Calculated properties

Within HSE06 hybrid DFT, Pt2CuLi [Pmmm] is found to have a softest optical mode frequency at q = 0 (negative if unstable) of 45.40 cm⁻¹.
Within BEEF-vdW, MgPdGa [P-6m2] is found to have a softest optical mode frequency at q = 0 (negative if unstable) of 70.14 cm⁻¹.
Within DFT (PBEsol), Ag2HgGeTe4 [I-42m] is found to have a softest optical mode frequency at q = 0 (negative if unstable) of 23.16 cm⁻¹.
Within DFT (PBEsol), Ca3LaFe4C4 [I4mm] (-0.5% biaxial strain in the (100) plane) is found to have a softest optical mode frequency at q = 0 (negative if unstable) of 92.37 cm⁻¹.
Within PET-OMat-S (machine-learned potential), Sn2SiGe2 [R3m] is found to have a softest optical mode frequency at q = 0 (negative if unstable) of 28.61 cm⁻¹.
Within r2SCAN meta-GGA, In3Ga2As2P3 [R3m] is found to have a softest optical mode frequency at q = 0 (negative if unstable) of 37.31 cm⁻¹.
Within GFN1-xTB (tight binding), Ga5P2As2Sb [R3m] is found to have a softest optical mode frequency at q = 0 (negative if unstable) of 26.68 cm⁻¹.
HfZrMoAu [P4mm] was studied in DFT (PBEsol), where its softest optical mode frequency at q = 0 (negative if unstable) equals 90.00 cm⁻¹, its ab-plane electron-phonon resistivity at 300 K equals 26.87 μΩ-cm, its phonon-limited resistivity along the c axis at 300 K equals 21.97 μΩ-cm, its electron-phonon coupling constant λ equals 0.527 and its electronic mean free path ℓ at 300 K equals 4.839 nm.